{"compound": "ScNi5(10-10)", "space_group": "P6/mmm", "system": "ScNi termination above Ni and, on the other side, Ni termination above 2 Ni", "method": "DFT-r2SCAN", "mean surface energy [J/m²]": 2.16, "mean tensile surface stress averaged over directions [N/m]": 0.7}
{"compound": "MoP(103)", "space_group": "I41md", "system": "Mo termination above MoP and, on the other side, P termination above MoP", "method": "DFT-r2SCAN", "mean surface energy [J/m²]": 1.93, "mean tensile surface stress averaged over directions [N/m]": 1.8}
{"compound": "Y2NiCu", "space_group": "Amm2", "system": "(100) surface, ending in YNi over YCu and, on the other side, ending in YCu over YNi", "method": "DFT-r2SCAN", "mean surface energy [J/m²]": 1.31, "mean tensile surface stress averaged over directions [N/m]": 0.7}
{"compound": "Pb4ZrTi3O12(310)", "space_group": "I4mm", "system": "half a plane of O termination above Pb and, on the other side, half a plane of O termination above Pb2Ti2O2", "method": "DFT-r2SCAN", "mean surface energy [J/m²]": 0.89, "mean tensile surface stress averaged over directions [N/m]": 0.8}
{"compound": "NbCrGe", "space_group": "P-62m", "system": "(0001) surface, ending in Nb3Ge over Cr3Ge2 and, on the other side, ending in Cr3Ge2 over Nb3Ge", "method": "DFT-r2SCAN", "mean surface energy [J/m²]": 2.17, "mean tensile surface stress averaged over directions [N/m]": 1.4}
{"compound": "HfNi2Si2(101)", "space_group": "I4/mmm", "system": "Hf termination above Ni and, on the other side, Ni termination above Si", "method": "DFT-r2SCAN", "mean surface energy [J/m²]": 2.37, "mean tensile surface stress averaged over directions [N/m]": 0.8}
{"compound": "Zn2GeSiP4(110)", "space_group": "I-4", "system": "ZnGeP2 termination above ZnSiP2 and, on the other side, ZnSiP2 termination above ZnGeP2", "method": "DFT-r2SCAN", "mean surface energy [J/m²]": 0.93, "empty surface states below conduction bottom [eV]": 0.51, "mean tensile surface stress averaged over directions [N/m]": 0.7}
{"compound": "Zn2SeS(100)", "space_group": "P-4m2", "system": "ZnSe termination above ZnS and, on the other side, ZnS termination above ZnSe", "method": "DFT-r2SCAN", "mean surface energy [J/m²]": 0.47, "mean tensile surface stress averaged over directions [N/m]": 0.3}
{"compound": "Y3Pd2Si3(001)", "space_group": "Cmcm", "system": "Y termination above Pd and, on the other side, YSi termination above Y", "method": "DFT-r2SCAN", "mean surface energy [J/m²]": 1.29, "mean tensile surface stress averaged over directions [N/m]": 1.2}
{"compound": "D88 Zr5Si3(0001)", "system": "Zr3Si3 termination above 2 Zr and, on the other side, 2 Zr termination above Zr3Si3", "method": "DFT-r2SCAN", "mean surface energy [J/m²]": 1.88, "mean tensile surface stress averaged over directions [N/m]": 1.8}
{"compound": "V2CP MAX phase(0001)", "space_group": "P63/mmc", "system": "P termination above V and, on the other side, V termination above C", "method": "DFT-r2SCAN", "mean surface energy [J/m²]": 2.81, "mean tensile surface stress averaged over directions [N/m]": 5.5}
{"compound": "Cd2ZnO3(110)", "space_group": "Imm2", "system": "half a plane of Cd termination above O", "method": "DFT-r2SCAN", "mean surface energy [J/m²]": 1.18, "mean tensile surface stress averaged over directions [N/m]": 0.3}
{"compound": "Cu3Au-type Mn3Rh(100)", "system": "MnRh termination above 2 Mn and, on the other side, 2 Mn termination above MnRh", "method": "DFT-r2SCAN", "mean surface energy [J/m²]": 1.99, "mean tensile surface stress averaged over directions [N/m]": 0.8}
{"compound": "Cu5Sn2Te7(112)", "space_group": "C2", "system": "Cu5Sn termination above Sn and, on the other side, 5 Te termination above 2 Te", "method": "r²SCAN+rVV10", "mean surface energy [J/m²]": 0.50, "mean tensile surface stress averaged over directions [N/m]": 0.4}
{"compound": "Sr3La2N4(101)", "space_group": "C2/m", "system": "2 N (out of SrLaN2) termination above Sr, SrLaN (out of SrLaN2) and SrLaN2 and, on the other side, N (out of SrLaN2) termination above SrLa (out of SrLaN2) and SrLaN2", "method": "DFT-r2SCAN", "mean surface energy [J/m²]": 0.63, "mean tensile surface stress averaged over directions [N/m]": 0.7}
{"compound": "Ba6ZnAl(101)", "space_group": "I4/mmm", "system": "Ba termination above Al and, on the other side, Ba termination above Ba and Zn", "method": "DFT-r2SCAN", "mean surface energy [J/m²]": 0.40, "mean tensile surface stress averaged over directions [N/m]": 0.4}
{"compound": "TiFeCoGa", "space_group": "F-43m", "system": "(111) surface, ending in Ti over Co and, on the other side, ending in Fe over Ga", "method": "DFT-r2SCAN", "mean surface energy [J/m²]": 3.13, "mean tensile surface stress averaged over directions [N/m]": 1.8}
{"compound": "MoP2(021)", "space_group": "Cmc21", "system": "P termination above P and Mo", "method": "DFT-r2SCAN", "mean surface energy [J/m²]": 1.71, "mean tensile surface stress averaged over directions [N/m]": 4.3}
{"compound": "CaMoO3(100)", "space_group": "P21/c", "system": "O termination above Mo and O and, on the other side, CaO termination above O", "method": "r²SCAN+U", "mean surface energy [J/m²]": 1.32, "empty surface states below conduction bottom [eV]": 0.51, "mean tensile surface stress averaged over directions [N/m]": 1.1}
{"compound": "Y14ScIn", "space_group": "P4/mmm", "system": "(101) surface, ending in Y7In over Y7Sc and, on the other side, ending in Y7Sc over Y7In", "method": "DFT-r2SCAN", "mean surface energy [J/m²]": 0.96, "mean tensile surface stress averaged over directions [N/m]": 0.3}
{"compound": "skutterudite LaRu4P12(211)", "system": "P termination above P and LaRu2 and, on the other side, P termination above P, P and Ru2P2", "method": "DFT-r2SCAN", "mean surface energy [J/m²]": 1.75, "mean tensile surface stress averaged over directions [N/m]": 0.5}
{"compound": "MgZn2-type BaMg2(0001)", "system": "Mg termination above Ba and, on the other side, Ba termination above 3 Mg", "method": "DFT-r2SCAN", "mean surface energy [J/m²]": 0.60, "mean tensile surface stress averaged over directions [N/m]": 0.6}
{"compound": "BaHf2F11", "space_group": "Ibam", "system": "(001) surface, ending in half a plane of F over 2 F and Hf2F3 and, on the other side, ending in half a plane of F over Ba", "method": "DFT-r2SCAN", "remark": "The work function lies outside the usual range, so it may be wrong", "mean surface energy [J/m²]": 0.27, "mean tensile surface stress averaged over directions [N/m]": 0.3}
{"compound": "MnSn3(001)", "space_group": "Cmce", "system": "4 Sn termination above Sn and, on the other side, Sn termination above 2 Mn", "method": "DFT-r2SCAN", "mean surface energy [J/m²]": 0.69, "mean tensile surface stress averaged over directions [N/m]": -0.1}
{"compound": "Fe2AuAl3(101)", "space_group": "P4/mmm", "system": "half a plane of Al termination above AuAl and, on the other side, half a plane of Al termination above Fe", "method": "DFT-r2SCAN", "mean surface energy [J/m²]": 1.71, "mean tensile surface stress averaged over directions [N/m]": 2.2}
{"compound": "Mg8AgZn2(100)", "space_group": "C2/m", "system": "half a plane of Mg termination above Mg and Ag and, on the other side, half a plane of Mg termination above Mg and MgZn", "method": "DFT-r2SCAN", "mean surface energy [J/m²]": 0.78, "mean tensile surface stress averaged over directions [N/m]": 0.9}
{"compound": "Sc7V9O24(10-1)", "space_group": "P1", "system": "O termination above VO and, on the other side, Sc termination above Sc2O5", "method": "r²SCAN+U", "mean surface energy [J/m²]": 1.45, "mean tensile surface stress averaged over directions [N/m]": 1.1}
{"compound": "CoNi7Si8", "space_group": "P-1", "system": "(01-1) surface, ending in Ni over Si, Si and Ni and, on the other side, ending in Si over Ni, Ni, Si, Ni, Si, Si and Co", "method": "DFT-r2SCAN", "mean surface energy [J/m²]": 2.05, "mean tensile surface stress averaged over directions [N/m]": 2.1}
{"compound": "Hg3CdTe4(110)", "space_group": "P-43m", "system": "Hg2Te2 termination above HgCdTe2 and, on the other side, HgCdTe2 termination above Hg2Te2", "method": "r²SCAN+rVV10", "mean surface energy [J/m²]": 0.29, "mean tensile surface stress averaged over directions [N/m]": 0.3}
{"compound": "FeGa5(101)", "space_group": "I4/mcm", "system": "Ga termination above Fe and, on the other side, 3 Ga termination above Ga", "method": "DFT-r2SCAN", "mean surface energy [J/m²]": 1.02, "mean tensile surface stress averaged over directions [N/m]": 0.2}
{"compound": "Ti2Rh(001)", "space_group": "I4/mmm", "system": "Rh termination above Ti and, on the other side, Ti termination above Ti", "method": "DFT-r2SCAN", "mean surface energy [J/m²]": 2.51, "mean tensile surface stress averaged over directions [N/m]": 1.1}
{"compound": "Ti6Rh7Al16(110)", "space_group": "Fm-3m", "system": "Ti2Rh3Al8 termination above Ti2Al2 and, on the other side, Ti2Al2 termination above 2 Al", "method": "DFT-r2SCAN", "mean surface energy [J/m²]": 1.90, "mean tensile surface stress averaged over directions [N/m]": 2.1}